Within DFT-r2SCAN, monoclinic BaAl₄O₇ (space group C2/c) (+3.6% uniaxial strain along [001], other dimensions held) is found to have a mean electron effective mass of 0.43 m_e.